First-principles data

With r2SCAN with the coupling to phonons, we obtain for DyPd₂Ga₃ [P6/mmm, no. 191] a Sommerfeld coefficient γ in r2SCAN of 7.35 mJ/(mol K²). With r2SCAN with the coupling to phonons, we obtain for Ti$_2$CN [No. 166] a Sommerfeld coefficient γ in r2SCAN of 4.51 mJ/(mol K²). With r2SCAN with the coupling to phonons, we obtain for KPtTl intermetallic [No. 62] a Sommerfeld coefficient γ in r2SCAN of 1.93 mJ/(mol K²). With r2SCAN with the coupling to phonons, we obtain for Sc$_2$Zr$_2$MoTc$_7$ intermetallic [No. 160] a Sommerfeld coefficient γ in r2SCAN of 58.58 mJ/(mol K²).